First-principles data

Li2Ti3NbO8 (P4332) was studied in OFR2, where its density of states within about 0.4 eV of the Fermi level equals 0.405 states/eV per atom.